DFT results

one added water molecule (whole or as two hydroxyls) in amorphous In-Zn oxide (In:Zn = 1:3) was studied in DD-PBE0 (remark: a learned potential made the glass; not checked against measurements, and a related check on crystals missed; the sites that gave a value needn't be typical), where its standard deviation over sites beside voids of the energy as two hydroxyls less that as the whole molecule equals 0.14 eV.